compound & space group & system & functional & remark & result \\
\hline
Al$_3$Co$_4$SiGe$_4$ & I-42m & - & LAK & - & density of states N(E) averaged over approximately E$_F$ ± 0.4 eV 0.593 states/eV per atom \\
Ta5VMo4 & P4/mmm & (110) surface, 6.8 Å film & r2SCAN+SOC & doubtful: it includes the strain energy of another functional's geometry & surface energy γ 2.89 J m-2 \\
Al$_2$GaCu$_5$ & I4/mmm & (1 0 0)-oriented surface, 10.5 Å thick & r²SCAN & - & surface energy γ 1.19 J m-2 \\
Fe3Co4Al & P4/mmm & - & r²SCAN & - & density of states N(E) averaged over approximately E$_F$ ± 0.4 eV 0.239 states/eV per atom; spin polarization near E$_F$ 18.12 %; maximum spin magnetic moment on a single atom 3.004 μB \\
Al$_8$TaTi$_3$ & Amm2 & neutral Ti monovacancy (V$_\text{Ti}$) (site 2 of 3), supercell of 36 atoms & SCAN & - & density of states N(E) averaged over approximately E$_F$ ± 0.4 eV 0.436 states/eV per atom \\
FeWNb$_{14}$ & P4/mmm & - & r²SCAN & - & lattice constant a 6.502 angstrom; unit-cell edge length c 6.545 angstrom \\
Y$_2$Ba$_2$O$_5$ & C2/m & (0 1 0)-oriented surface, 4.3 Å thick & HSE06 & - & mean nearest-neighbour distance 2.282 angstrom; separation of the film's two opposite outermost atomic planes 3.332 angstrom; min. internuclear distance 2.151 angstrom \\
FeNb2S6 & - & P substituting for S (site 1 of 3) in a sheet, 1 in 18 & r2SCAN+rVV10 & doubtful: the cell's symmetry or starting geometry may have kept it from a lower structure & work function Φ 5.78 eV \\
AgCuF6 & R-3 & (10-10) surface, 6.1 Å film & r²SCAN & - & electron affinity 8.62 eV \\
Sn$_2$FeSr$_3$O$_9$ & P-3m1 & - & MS-PBEl & doubtful: it includes the strain energy of another functional's geometry & enthalpy of formation -2.04 eV per atom \\
Zn$_5$MnHf$_6$ & Immm & (0 0 1)-oriented surface, 20.5 Å thick & r²SCAN & - & work function Φ 4.42 eV \\
magnesium metasilicate post-perovskite & - & Nb on the Si site (Nb$_\text{Si}$), 1 in every 12 substituted & LDA & - & total magnetization of the cell 1.001 μB; maximum spin magnetic moment on a single atom 0.733 μB \\
Al$_3$Pd & Pnma & neutral Al monovacancy (V$_\text{Al}$) (site 1 of 2), 32-atom host supercell, Pd-rich regime & r2SCAN+SOC & doubtful: it includes the strain energy of another functional's geometry & energy of formation 0.53 eV \\
Rh2O3(II)-type Fe2O3 & Pbcn & Sn substituting for Fe, 1 in 16 & GGA-PBEsol & doubtful: the cell isn't fully relaxed & substitution energy 1.26 eV \\
Ga$_3$Co$_6$Fe & P2$_1$/m & (0 1 0)-oriented surface, 6.0 Å thick & GGA-PBEsol & - & work function Φ 4.90 eV \\
AuPdZr$_4$ & P4/mmm & (1 1 0)-oriented surface, 9.3 Å thick & vdW-DF3-opt2 & - & work function Φ 3.97 eV \\
KAg2PSe4 & I-42m & - & PET-OMat-S+D3(BJ) (machine-learned potential) & - & volume 25.1 Å3/atom \\
Sn$_2$Si$_6$C$_7$Ge & R3m & neutral Ge self-interstitial (Ge$_\text{i}$), 48-atom cell, chemical potentials of the pure elements & vdW-DF2 & doubtful: it includes the strain energy of another functional's geometry & energy of formation 4.07 eV \\
CoSn$_2$ (cobalt distannide) & I4/mcm & Sb on the Sn site (Sb$_\text{Sn}$), with 6.25% antimony & r2SCAN+rVV10 & - & density of states N(E) averaged over approximately E$_F$ ± 0.4 eV 0.477 states/eV per atom \\
Au$_2$ScY$_2$ & P4/mbm & (1 0 1)-oriented surface, 11.8 Å thick & GGA-PBEsol & - & density of states N(E) averaged over approximately E$_F$ ± 0.2 eV 1.270 states/eV per atom \\
In$_4$BaGe$_2$ & P4$_2$/mnm & (0 0 1)-oriented surface, 6.7 Å thick & r²SCAN & - & mean nearest-neighbour distance 2.941 angstrom; separation of the film's two opposite outermost atomic planes 4.591 angstrom; min. internuclear distance 2.833 angstrom \\
Zn$_2$SrCs$_2$S$_4$ & C2/m & - & GGA-PBEsol & without LO-TO splitting & top zone-centre optical mode 315 1/cm \\
Zn$_3$Cd$_2$MgS$_6$ & P31m & - & GGA-PBEsol & - & reciprocal of the direction-averaged inverse hole effective mass 0.462 m_e; VRH shear modulus G 23.36 GPa; E$_{Hill}$ 62.78 GPa; highest Γ-point phonon frequency of the simulation cell 371.3 1/cm; mixing energy relative to MgZnS$_2$ and CdZnS$_2$ in the P3m1 structure -1.545 meV atom⁻¹; Poisson's ratio (Voigt–Reuss–Hill average) 0.344 \\
wurtzite-stannite HgCu$_2$SiS$_4$ & - & Pd on the Hg site (Pd$_\text{Hg}$), 1 in every 4 substituted & optB88-vdW & - & theoretical maximum bandgap in the neighbourhood of the Fermi energy 0.805 eV; theoretical E$_{gap}$ (HOMO-LUMO) 0.000 eV \\